Within r2SCAN+rVV10, monoclinic Li3Ta3W2Fe5Ge5 (C2) is found to have a shear modulus of 115 GPa and an E-modulus of 291 GPa.
Within r2SCAN+rVV10, tetragonal LiTa8Mo4N16 (P4/mmm) is found to have a shear modulus of 189 GPa and an E-modulus of 476 GPa.